Relaxed structures from a DFT study of cyclo[CH2CH2CH2CH2CH2] adsorbed on Sc/Si-terminated ScSi(010) (axes c < a < b)

They can include metastable forms and reference structures, such as a clean host or a free molecule. Learned potentials proposed many of the starting structures, and made any amorphous part.

A slab (C5H10Sc32Si32), relaxed in rev-vdW-DF2 with the first 32 atoms held:
79
Lattice="10.8048 0 0 -0.896 10.7675 0 0 0 27.5" pbc="T T F"
Sc 0.619 0.673 6
Sc 6.022 0.673 6
Sc 3.096 3.365 6
Sc 8.499 3.365 6
Sc 0.171 6.057 6
Sc 5.574 6.057 6
Sc 2.648 8.749 6
Sc 8.051 8.749 6
Si 3.321 0.673 6.562
Si 8.723 0.673 6.562
Si 0.395 3.365 6.562
Si 5.798 3.365 6.562
Si 2.873 6.057 6.562
Si 8.275 6.057 6.562
Si -0.053 8.749 6.562
Si 5.35 8.749 6.562
Si 4.559 2.019 8.182
Si 9.961 2.019 8.182
Si 1.634 4.711 8.182
Si 7.036 4.711 8.182
Si 4.111 7.403 8.182
Si 9.514 7.403 8.182
Si 1.186 10.095 8.182
Si 6.588 10.095 8.182
Sc 1.858 2.019 8.744
Sc 7.26 2.019 8.744
Sc 4.335 4.711 8.744
Sc 9.738 4.711 8.744
Sc 1.41 7.403 8.744
Sc 6.812 7.403 8.744
Sc 3.887 10.095 8.744
Sc 9.289 10.095 8.744
Sc 4.559 2.019 10.94
Sc 9.961 2.02 10.942
Sc 1.635 4.71 10.938
Sc 7.034 4.709 10.943
Sc 4.11 7.403 10.942
Sc 9.513 7.403 10.941
Sc 1.188 10.097 10.943
Sc 6.586 10.097 10.936
Si 1.856 2.017 11.496
Si 7.261 2.022 11.496
Si 4.337 4.713 11.496
Si 9.737 4.712 11.496
Si 1.409 7.403 11.496
Si 6.812 7.402 11.494
Si 3.884 10.094 11.496
Si 9.29 10.095 11.494
Si 0.182 6.047 13.131
Si 8.037 8.761 13.121
Si 0.618 0.668 13.164
Si 6.018 0.676 13.158
Si 3.099 3.363 13.158
Si 8.499 3.371 13.164
Si 5.579 6.059 13.164
Si 2.642 8.748 13.164
Sc 3.319 0.672 13.578
Sc 8.717 0.675 13.57
Sc 0.4 3.363 13.572
Sc 5.799 3.367 13.578
Sc 2.875 6.052 13.572
Sc 8.28 6.065 13.604
Sc -0.06 8.743 13.604
Sc 5.347 8.755 13.57
H 8.044 7.218 15.675
H 9.579 8.883 15.682
H 9.352 5.946 15.803
H 0.146 7.679 15.799
C 8.939 6.877 16.248
C 9.991 8.014 16.249
C 8.537 6.666 17.722
C -0.631 8.425 17.725
H 7.488 6.354 17.83
H -0.394 9.493 17.835
H 8.062 8.748 18.118
H 9.165 5.88 18.174
H 0.197 7.853 18.175
C 8.847 8.017 18.379
H 8.903 7.964 19.475

A slab (C5H10Sc32Si32), relaxed in rev-vdW-DF2 with the first 32 atoms held:
79
Lattice="10.8048 0 0 -0.896 10.7675 0 0 0 27.5" pbc="T T F"
Sc 0.619 0.673 6
Sc 6.022 0.673 6
Sc 3.096 3.365 6
Sc 8.499 3.365 6
Sc 0.171 6.057 6
Sc 5.574 6.057 6
Sc 2.648 8.749 6
Sc 8.051 8.749 6
Si 3.321 0.673 6.562
Si 8.723 0.673 6.562
Si 0.395 3.365 6.562
Si 5.798 3.365 6.562
Si 2.873 6.057 6.562
Si 8.275 6.057 6.562
Si -0.053 8.749 6.562
Si 5.35 8.749 6.562
Si 4.559 2.019 8.182
Si 9.961 2.019 8.182
Si 1.634 4.711 8.182
Si 7.036 4.711 8.182
Si 4.111 7.403 8.182
Si 9.514 7.403 8.182
Si 1.186 10.095 8.182
Si 6.588 10.095 8.182
Sc 1.858 2.019 8.744
Sc 7.26 2.019 8.744
Sc 4.335 4.711 8.744
Sc 9.738 4.711 8.744
Sc 1.41 7.403 8.744
Sc 6.812 7.403 8.744
Sc 3.887 10.095 8.744
Sc 9.289 10.095 8.744
Sc 4.551 2.019 10.941
Sc 9.96 2.016 10.938
Sc 1.635 4.712 10.938
Sc 7.034 4.708 10.938
Sc 4.118 7.401 10.941
Sc 9.515 7.403 10.938
Sc 1.184 10.101 10.941
Sc 6.589 10.086 10.941
Si 1.849 2.025 11.508
Si 7.257 2.015 11.489
Si 4.335 4.71 11.5
Si 9.737 4.71 11.488
Si 1.413 7.405 11.489
Si 6.82 7.394 11.508
Si 3.887 10.094 11.493
Si 9.289 10.093 11.5
Si 8.49 3.354 13.125
Si 0.179 6.065 13.123
Si 0.614 0.68 13.168
Si 6.019 0.67 13.157
Si 3.087 3.368 13.168
Si 5.582 6.052 13.168
Si 2.65 8.749 13.157
Si 8.055 8.738 13.168
Sc 3.322 0.67 13.576
Sc 8.717 0.667 13.57
Sc 0.374 3.383 13.612
Sc 5.793 3.359 13.57
Sc 8.295 6.036 13.613
Sc 2.875 6.061 13.57
Sc 5.347 8.749 13.576
Sc -0.049 8.751 13.57
H 9.994 3.249 15.831
H 0.383 4.612 15.768
H 8.264 4.837 15.828
H 9.518 6.147 15.773
C 10.315 4.194 16.32
C 9.176 5.238 16.32
C -0.112 3.97 17.798
C 8.916 5.588 17.799
H 0.956 3.744 17.93
H 8.589 6.629 17.934
H 10.121 3.121 18.209
H 8.125 4.937 18.207
H 0.176 6.071 18.272
C 10.251 5.27 18.485
H 10.167 5.176 19.577

A slab (C5H10Sc32Si32), relaxed in rev-vdW-DF2 with the first 32 atoms held:
79
Lattice="10.8048 0 0 -0.896 10.7675 0 0 0 27.5" pbc="T T F"
Sc 0.619 0.673 6
Sc 6.022 0.673 6
Sc 3.096 3.365 6
Sc 8.499 3.365 6
Sc 0.171 6.057 6
Sc 5.574 6.057 6
Sc 2.648 8.749 6
Sc 8.051 8.749 6
Si 3.321 0.673 6.562
Si 8.723 0.673 6.562
Si 0.395 3.365 6.562
Si 5.798 3.365 6.562
Si 2.873 6.057 6.562
Si 8.275 6.057 6.562
Si -0.053 8.749 6.562
Si 5.35 8.749 6.562
Si 4.559 2.019 8.182
Si 9.961 2.019 8.182
Si 1.634 4.711 8.182
Si 7.036 4.711 8.182
Si 4.111 7.403 8.182
Si 9.514 7.403 8.182
Si 1.186 10.095 8.182
Si 6.588 10.095 8.182
Sc 1.858 2.019 8.744
Sc 7.26 2.019 8.744
Sc 4.335 4.711 8.744
Sc 9.738 4.711 8.744
Sc 1.41 7.403 8.744
Sc 6.812 7.403 8.744
Sc 3.887 10.095 8.744
Sc 9.289 10.095 8.744
Sc 4.559 2.019 10.94
Sc 9.961 2.019 10.942
Sc 1.635 4.709 10.937
Sc 7.034 4.708 10.943
Sc 4.111 7.403 10.942
Sc 9.513 7.403 10.941
Sc 1.188 10.097 10.943
Sc 6.586 10.096 10.936
Si 1.856 2.016 11.496
Si 7.261 2.022 11.496
Si 4.337 4.712 11.496
Si 9.737 4.712 11.496
Si 1.409 7.403 11.496
Si 6.812 7.402 11.494
Si 3.884 10.093 11.496
Si 9.29 10.095 11.495
Si 0.183 6.046 13.129
Si 8.038 8.761 13.123
Si 0.618 0.668 13.164
Si 6.019 0.676 13.158
Si 3.099 3.362 13.158
Si 8.499 3.371 13.164
Si 5.579 6.058 13.164
Si 2.643 8.748 13.164
Sc 3.319 0.671 13.578
Sc 8.717 0.675 13.571
Sc 0.4 3.363 13.571
Sc 5.799 3.367 13.578
Sc 2.875 6.052 13.571
Sc 8.281 6.064 13.603
Sc -0.06 8.742 13.603
Sc 5.347 8.754 13.571
H 8.053 7.205 15.696
H 9.589 8.873 15.696
H 9.368 5.936 15.779
H 0.157 7.667 15.777
C 8.96 6.859 16.246
C 10.009 7.998 16.245
C 8.589 6.62 17.725
C -0.585 8.386 17.724
H 7.544 6.302 17.849
H -0.351 9.453 17.848
H 9.23 5.83 18.149
H 0.254 7.81 18.147
H 8.116 8.694 18.168
C 8.909 7.961 18.398
H 8.989 7.888 19.493

A slab (C5H10Sc32Si32), relaxed in rev-vdW-DF2 with the first 32 atoms held:
79
Lattice="10.8048 0 0 -0.896 10.7675 0 0 0 27.5" pbc="T T F"
Sc 0.619 0.673 6
Sc 6.022 0.673 6
Sc 3.096 3.365 6
Sc 8.499 3.365 6
Sc 0.171 6.057 6
Sc 5.574 6.057 6
Sc 2.648 8.749 6
Sc 8.051 8.749 6
Si 3.321 0.673 6.562
Si 8.723 0.673 6.562
Si 0.395 3.365 6.562
Si 5.798 3.365 6.562
Si 2.873 6.057 6.562
Si 8.275 6.057 6.562
Si -0.053 8.749 6.562
Si 5.35 8.749 6.562
Si 4.559 2.019 8.182
Si 9.961 2.019 8.182
Si 1.634 4.711 8.182
Si 7.036 4.711 8.182
Si 4.111 7.403 8.182
Si 9.514 7.403 8.182
Si 1.186 10.095 8.182
Si 6.588 10.095 8.182
Sc 1.858 2.019 8.744
Sc 7.26 2.019 8.744
Sc 4.335 4.711 8.744
Sc 9.738 4.711 8.744
Sc 1.41 7.403 8.744
Sc 6.812 7.403 8.744
Sc 3.887 10.095 8.744
Sc 9.289 10.095 8.744
Sc 4.559 2.019 10.94
Sc 9.963 2.022 10.939
Sc 1.635 4.714 10.939
Sc 7.037 4.712 10.94
Sc 4.109 7.402 10.939
Sc 9.512 7.404 10.941
Sc 1.185 10.096 10.94
Sc 6.585 10.093 10.939
Si 1.857 2.019 11.496
Si 7.262 2.018 11.5
Si 4.336 4.711 11.495
Si 9.736 4.712 11.496
Si 1.408 7.405 11.495
Si 6.813 7.404 11.497
Si 3.887 10.097 11.496
Si 9.287 10.098 11.5
Si 0.621 0.673 13.158
Si 6.018 0.675 13.159
Si 3.097 3.366 13.158
Si 8.497 3.369 13.158
Si 0.171 6.059 13.158
Si 5.573 6.057 13.158
Si 2.647 8.75 13.158
Si 8.051 8.749 13.16
Sc 3.32 0.674 13.576
Sc 8.721 0.674 13.596
Sc 0.399 3.37 13.566
Sc 5.796 3.368 13.574
Sc 2.872 6.058 13.575
Sc 8.275 6.058 13.576
Sc -0.052 8.749 13.575
Sc 5.346 8.747 13.568
H 9.412 1.375 15.645
H 8.058 0.146 15.759
C 8.781 0.766 16.335
H 7.86 2.708 16.831
H 10.759 0.097 16.969
H 8.648 9.581 17.037
C 8.809 10.655 17.216
C 8.031 1.72 17.286
H 7.044 1.298 17.539
H 9.785 2.421 18.36
C 8.919 1.759 18.536
C 9.393 0.306 18.666
H 7.676 10.457 19.07
H 10.255 0.186 19.337
H 8.393 2.13 19.427

A slab (C5H10Sc32Si32), relaxed in rev-vdW-DF2 with the first 32 atoms held:
79
Lattice="10.8048 0 0 -0.896 10.7675 0 0 0 27.5" pbc="T T F"
Sc 0.619 0.673 6
Sc 6.022 0.673 6
Sc 3.096 3.365 6
Sc 8.499 3.365 6
Sc 0.171 6.057 6
Sc 5.574 6.057 6
Sc 2.648 8.749 6
Sc 8.051 8.749 6
Si 3.321 0.673 6.562
Si 8.723 0.673 6.562
Si 0.395 3.365 6.562
Si 5.798 3.365 6.562
Si 2.873 6.057 6.562
Si 8.275 6.057 6.562
Si -0.053 8.749 6.562
Si 5.35 8.749 6.562
Si 4.559 2.019 8.182
Si 9.961 2.019 8.182
Si 1.634 4.711 8.182
Si 7.036 4.711 8.182
Si 4.111 7.403 8.182
Si 9.514 7.403 8.182
Si 1.186 10.095 8.182
Si 6.588 10.095 8.182
Sc 1.858 2.019 8.744
Sc 7.26 2.019 8.744
Sc 4.335 4.711 8.744
Sc 9.738 4.711 8.744
Sc 1.41 7.403 8.744
Sc 6.812 7.403 8.744
Sc 3.887 10.095 8.744
Sc 9.289 10.095 8.744
Sc 4.558 2.018 10.941
Sc 9.962 2.018 10.941
Sc 1.635 4.71 10.939
Sc 7.038 4.714 10.939
Sc 4.11 7.403 10.941
Sc 9.512 7.401 10.94
Sc 1.185 10.094 10.942
Sc 6.587 10.095 10.939
Si 1.86 2.017 11.499
Si 7.258 2.018 11.495
Si 4.334 4.709 11.495
Si 9.738 4.709 11.495
Si 1.41 7.404 11.496
Si 6.811 7.403 11.495
Si 3.885 10.097 11.499
Si 9.291 10.095 11.496
Si 0.62 0.672 13.157
Si 6.023 0.673 13.15
Si 3.094 3.367 13.15
Si 8.498 3.364 13.159
Si 0.17 6.057 13.158
Si 5.572 6.056 13.16
Si 8.051 8.748 13.158
Si 2.647 8.75 13.158
Sc 3.319 0.671 13.612
Sc 8.723 0.671 13.572
Sc 0.393 3.368 13.568
Sc 5.801 3.369 13.572
Sc 2.87 6.056 13.572
Sc 8.274 6.056 13.574
Sc -0.055 8.747 13.574
Sc 5.353 8.747 13.568
H 2.481 1.518 15.744
H 4.923 2.902 15.768
H 3.429 10.702 15.755
H 6.263 0.998 16.569
C 4.143 0.404 16.747
C 2.912 1.353 16.757
C 4.903 2.709 16.866
H 2.866 3.558 16.873
C 5.36 1.274 17.136
C 3.431 2.705 17.281
H 2.079 0.954 17.353
H 5.514 3.48 17.356
H 3.111 10.322 17.433
H 5.587 1.158 18.208
H 3.357 2.745 18.381
